With SOGGA, we obtain for Ni$_2$SnZr$_2$ (Cmmm) a density of states within about 0.2 eV of the Fermi level of 0.630 states/eV per atom.

With HSEsol, we obtain for B2 MnRh (+2.4% equibiaxial strain in (110), other strain components zero) a density of states within about 0.2 eV of the Fermi level of 0.538 states/eV per atom, a spin polarisation near the Fermi level of 19.80 %, a largest spin moment on one atom of 4.278 μB, an energy relative to the unstrained cell of 10.79 meV/atom and a mean in-plane stress, positive in tension of 5.640 GPa. Measurements on unstrained MnRh (tetragonal CuAu (L1_0) type, P4/mmm) find an ordered moment of 2.3 μB (for Mn, 77 K, neutron diffraction).

With MS-PBEl, we obtain for Nb$_2$Pt (I4/mcm) a density of states within about 0.2 eV of the Fermi level of 0.842 states/eV per atom.

Calculations on AlCu$_2$ (P2$_1$/m) with hybrid DFT (HSE06) yield a density of states within about 0.2 eV of the Fermi level of 0.174 states/eV per atom.